compound & case & functional & remark & infrared intensity per cell for polarization perpendicular to the surface [km/mol] \\
\hline
α-cristobalite SiO2(101) with a single-silanol density of 4.9 nm⁻² & band of the skeletal bend at Si bonded to two C, N and O (mixed with the Si-N stretch of N bonded to two C and Si; skeletal bend at N bonded to two C and Si; one mode per cell) at the reacting site after the step O-H* + SiMe3(NC4H8) → O-SiMe2(NC4H8)* + CH4, slab model with a cell area of 1.6 nm² & rev-vdW-DF2 & not checked against measurements; the product may have lower forms; less sure, as it couples to atoms that were held & 15 \\